First-principles data

## (0 1 0) TaNb₂W₂Mo surface [#38], d_slab = 4.5 Å
PBEsol results
electronic density of states near the Fermi level (within about 0.2 eV): 1.206 states/eV per atom